Crystal, Theory, Remark, Result
"P_Se + P_Se defect pair, side by side in one Se plane, in free-standing 1L 2H-WSe2", r2SCAN+rVV10, "a lower bound, as the guest's own compounds aren't counted; not checked against measurements", "E_f (q = 0), W-rich, μ_P from black P 1.30 eV; E_f (q = 0), Se-rich, μ_P from black P 2.92 eV"
pair of Cl-on-S defects facing each other across a suspended 2H-WS2 monolayer, hybrid DFT (HSE06), "a lower bound, as the guest's own compounds aren't counted; not checked against measurements", "formation energy in charge state 0, W-rich conditions, with Cl in equilibrium with Cl2 gas 0.70 eV; formation energy in charge state 0, S-rich conditions, with Cl in equilibrium with Cl2 gas 3.44 eV"
adsorbed Sn atom (Sn_ad) on free-standing monolayer 1T-HfS2, hybrid DFT (HSE06), depends on the cell's size; not checked against measurements, formation energy of the neutral defect relative to α-Sn 1.72 eV
In_Se point defect in suspended monolayer 1T-PtSe2, hybrid DFT (HSE06), "depends on the cell's size; a hybrid suits the metal reservoir poorly; a lower bound, as the guest's own compounds aren't counted; not checked against measurements", "neutral defect formation energy under Pt-rich conditions, with μ_In referenced to solid In 0.91 eV; neutral defect formation energy under Se-rich conditions, with μ_In referenced to solid In 1.68 eV"
Zr_S defect in a free-standing 2H-MoS2 monolayer, r2SCAN+rVV10, not checked against measurements, "formation energy of the neutral defect, with Zr from its hcp phase and S from its α phase 2.19 eV"
substitutional Mn on the Mo site with an adjacent H adatom in freestanding single-layer 2H-MoSe2, rev-vdW-DF2, "the same atoms are lower as another defect; a lower bound, as the guest's own compounds aren't counted; not checked against measurements", "E_f^0 under Mo-rich growth, Mn from α-Mn, H from gas-phase H2 2.48 eV; E_f^0 under Se-rich growth, Mn from α-Mn, H from gas-phase H2 0.64 eV"
Ni adatom on the Se side of free-standing monolayer Janus 2H-MoSSe, hybrid DFT (HSE06), a hybrid suits the metal reservoir poorly; not checked against measurements, uncharged-defect formation energy (μ_Ni from bulk fcc Ni) 1.94 eV
F on Sb's site in free-standing monolayer antimonene (buckled honeycomb), hybrid DFT (HSE06), depends on the cell's size; the same atoms are lower as another defect; not checked against measurements, "formation energy of the neutral defect relative to gas-phase F2 and solid Sb -1.49 eV; E_f^neutral (μ_Sb from the monolayer, other species from the elements) -1.43 eV"
Al substitutional at the Se site of freestanding single-layer InSe, hybrid DFT (HSE06), "a lower bound, as the guest's own compounds aren't counted; not checked against measurements", "defect formation energy in the neutral charge state, In-rich limit, bulk fcc Al as the Al reservoir 2.14 eV; defect formation energy in the neutral charge state, Se-rich limit, bulk fcc Al as the Al reservoir 3.43 eV"
Ni adatom on the S side of free-standing monolayer Janus 2H-WSSe, rev-vdW-DF2, not checked against measurements, uncharged-defect formation energy (μ_Ni from bulk fcc Ni) 1.63 eV
gold ad-atom on a free-standing TiS3 sheet one layer thick, r2SCAN+rVV10, depends on the cell's size; a carrier spreads over the cell; not checked against measurements, uncharged-defect formation energy (μ_Au from bulk fcc Au) 2.04 eV
Nb_Pt point defect in suspended monolayer 1T-PtS2, r2SCAN+rVV10, "a lower bound, as the guest's own compounds aren't counted; not checked against measurements", "E^f(q = 0) at the Pt-rich limit, Nb chemical potential set by bulk bcc Nb -1.24 eV; E^f(q = 0) at the S-rich limit, Nb chemical potential set by bulk bcc Nb -2.34 eV"
free-standing puckered GeSe ML with F at one Se site, rev-vdW-DF2, "a lower bound, as the guest's own compounds aren't counted; not checked against measurements", "formation energy in charge state 0, Ge-rich conditions, with F in equilibrium with F2 gas -1.54 eV; formation energy in charge state 0, Se-rich conditions, with F in equilibrium with F2 gas -1.25 eV"
Fe on N's site in free-standing monolayer h-BN, hybrid DFT (HSE06), "depends on the cell's size; a hybrid suits the metal reservoir poorly; a lower bound, as the guest's own compounds aren't counted; not checked against measurements", "E^f(q = 0) at the B-rich limit, Fe chemical potential set by bulk bcc Fe 6.14 eV; E^f(q = 0) at the N-rich limit, Fe chemical potential set by bulk bcc Fe 8.81 eV"
Fe_Hf point defect in suspended monolayer 1T-HfSe2, hybrid DFT (HSE06), depends on the cell's size; a hybrid suits the metal reservoir poorly; not checked against measurements, formation energy when neutral (from bcc Fe and hcp Hf) 4.29 eV
K_ad on free-standing monolayer PdSe2 (pentagonal), rev-vdW-DF2, not checked against measurements, "E_form (neutral, bcc K reference) -1.07 eV"